DFT results

* Ca2WPN5 (Pmc21): r2SCAN calculated minimum vertical gap between the valence and conduction bands 1.25 eV